## (111)-oriented InOSr3 surface [Pm-3m], outermost layer Sr3In, subsurface O
r2SCAN+rVV10 results
work function φ: 3.44 eV

## zircon-type AsO4Y [I4_1/amd], silicon-on-arsenic substitution (Si_{As})
DFT-HSE06 results
remark: further charges may be stable
acceptor ionization energy (0/-): 1.19 eV
(0/-) thermodynamic transition level below the conduction band edge: 4.92 eV